a-SiO2 surface at a coverage of 4.1 F nm⁻², etch step (*O)2SiF2 + HF(g) + NH3(g) → (*O)SiF3 + *OH + NH3(g) (HF breaking the Si-O back bond, with NH3 as the proton's relay), 1.45 nm² slab cell, reaction at the Si with starting bonds of 1.56 and 1.58 Å to F and 1.60 and 1.61 Å to O, of which the 1.61 Å one is cleaved by r2SCAN+rVV10 (remark: one patch of a glass that a learned potential made; one site of one small amorphous model; the saddle covers only a later part of the step; the surface is metastable, as it has a lower form; charges from the smooth valence density) => AIM atomic charge of the reacting O at the TS geometry -1.51 e, AIM atomic charge of the reacting Si at the TS geometry 3.28 e, AIM atomic charge of the reacting F at the TS geometry -0.84 e, AIM atomic charge of the reacting N at the TS geometry -1.26 e
unsupported 8-cation-layer (011) slab cleaved from ferroelectric o-HfO2 (Pca21), polarization along c, 2 OH⁻ adsorbed on the positive surface and 2 H⁺ on the negative surface per 37 Å² cell by r2SCAN+rVV10 (remark: not checked against measurements; includes the effect of the field from its faces' net charge; it may have no barrier to the lower form; rough, as the bare film leaves this phase; only metastable) => H2O uptake energy of the bare film, normalised to the number of charge pairs placed on its faces (negative if favourable) -1.174 eV
interstitial As at the Σ5 (310)[001] symmetric tilt grain boundary in diamond-cubic Si, charge 0, one solute atom per 0.94 nm² by DFT-PBEsol (remark: not checked against measurements) => lowest segregation energy, referenced to an interstitial site in bulk Si (negative values favour segregation) -1.30 eV
theta-tantalum mononitride, vanadium incorporated on the tantalum sublattice by DFT-PBEsol (remark: not checked against measurements) => Ω_rel -3.8 Å3, slope of the defect formation energy versus biaxial strain in the (001) plane (tensile positive) 115 meV/%, slope of defect formation energy vs. axial tensile strain, uniaxial stress in the [100] direction 40 meV/%
reaction Ti(Cp)* → Ti* + (Cp)* on Al-terminated Al3Ti(110) by harmonic transition-state theory on r2SCAN+rVV10//rev-vdW-DF2 (remark: the same calculation in rev-vdW-DF2 missed its lab check on barriers) => 200 °C forward rate constant, log10(k/s⁻¹) -14.3, 300 °C forward rate constant, log10(k/s⁻¹) -9.5, 400 °C forward rate constant, log10(k/s⁻¹) -6.2, log10 k_b (s⁻¹ per site, unit coverages) at 300 °C 9.2
Cu (Fm-3m), vacancy of Cu, in the lowest form on its migration path by DFT-PBEsol (remark: this method missed its lab check) => one third of the trace of the isotropic elastic dipole tensor, Tr(P)/3 (positive if the defect expands the lattice) -4.1 eV
amorphous In-Ga-Zn-O (In:Ga:Zn = 1:1:2), Ga atom (bonded to 4 O at 1.85 to 1.94 Å), quenched structure 1, no defects by r2SCAN with semicore states (remark: such values missed their lab check; a learned potential made the glass) => C_Q(⁷¹Ga) 16.6 MHz
RuAl (ruthenium monoaluminide) (Pm-3m), unsupported (100) film with a thickness of 3.13 nm, made, conduction along [011] at 300 K, 21 layers of atoms, each face ending in aluminum by PBEsol + non-self-consistent spin-orbit coupling on rescaled r2SCAN geometries (remark: not checked against measurements) => ballistic conductance per unit width G/W 45.2 G₀/nm, Sharvin conductance per unit cross section G_Sh/A 1.12 ×10¹⁵ S/m², conductance per unit cross section relative to bulk in the ballistic limit 0.839, CRTA conductivity divided by the bulk value at identical τ 0.826